- α-cristobalite SiO₂ cut along the (101) plane and hydroxylated to 4.9 Q³ Si–OH groups per nm², etch step (*O)3SiF + HCl(g) + H2O(g) → (*O)2SiClF + *OH + H2O(g) (HCl breaking the Si-O back bond, with H2O as the proton's relay), cell area 1.63 nm²: HSE06-D3(BJ)//r2SCAN+rVV10 with a ωB97M-V cluster correction (remark: not checked against measurements; a better way to the gas may need less) desorption energy of the gas-phase product 0.56 eV